Simulation summary

r2SCAN predicts that an O vacancy in amorphous In-Ga-Zn oxide (In:Ga:Zn = 1:1:2) (remark: a learned potential made the glass; not checked against measurements) has a standard deviation among samples of the long-range migration barrier measured from the deepest site, charge +2 of 0.13 eV. HSE06 ΔSCF on r2SCAN+rVV10 geometries gives a C atom (bonded to 3 H and N; one of 10 alike) of intact adsorbed Ta(NMe2)5 on bare a-InGaZnO4 surface (at a coverage of 0.86/nm²) (remark: not checked against measurements; one small patch, and a learned potential made the glass; partly dissociated, with a bond stretched by over 18%; at best metastable, as a reacted form is lower; a bond of the surface opens) a ΔEB(C 1s) relative to C bonded to 3 H and N in the free Ta(NMe2)5 molecule of 0.55 eV.